An Y_{Hf}-Ta_{Hf} pair in ferroelectric orthorhombic HfO₂ (in its lowest form at each charge) was studied in DD-r²SCAN (remark: not checked against measurements), where its transition level above valence band (0/-1) equals 5.20 eV, its pressure coefficient of the transition level's height above the valence band (0/-1) equals 16 meV/GPa and its pressure coefficient of the transition level's depth below the conduction band (0/-1) equals -5 meV/GPa. Within PBEsol on HSE06 geometries, an O vacancy with added H (charge -1; 0.3 Å into the amorphous SiO2 from the interface; nearest its centre are H at 0.0 Å, Si at 1.6 Å and Hf at 2.1 Å) in a stack of layer of (100)-oriented o-Hf₀.₅Zr₀.₅O₂ with an amorphous SiO₂ underlayer (remark: atoms' shifts narrowly missed their lab check; one small model of the interface; the alloy is an ordered stand-in; atoms move off their sites) is found to have an initial-state O 1s binding-energy shift caused by the defect (one atom 2.8 Å from the defect's centre) of -0.27 eV, an initial-state O 1s binding-energy shift caused by the defect (one atom 3.1 Å from the defect's centre, the lower in value of 2 sorts there) of -0.27 eV, an initial-state O 1s binding-energy shift caused by the defect (one atom 3.1 Å from the defect's centre, the higher in value of 2 sorts there) of -0.17 eV, an initial-state Si 2p binding-energy shift caused by the defect (one atom 3.2 Å from the defect's centre) of -0.46 eV, an initial-state Zr 3d binding-energy shift caused by the defect (one atom 3.2 Å from the defect's centre) of -0.23 eV and an initial-state O 1s binding-energy shift caused by the defect (one atom 3.6 Å from the defect's centre) of -0.38 eV. The point defect Os_{Al} in intermetallic CuAl₂ in I4/mcm (rich limits set by the pure elements or spontaneous vacancies, ignoring other compounds) was studied in r2SCAN (remark: not checked against measurements), where its solution energy (Cu-rich, Os from bulk Os) equals 0.31 eV and its solution energy (Al-rich, Os from bulk Os) equals 0.55 eV. Within HSE06, a C dangling bond (backed by three Si) with added NH2 near the interface of SiO2 on the polar faces of 4H-SiC (1.0 Å into the 4H-SiC from interface 2, the C face, (000-1), of 4H-SiC against SiO2) (remark: one site in one model; its depth differs with its charge) is found to have a net spin moment (charge state 0) of 0.00 μB.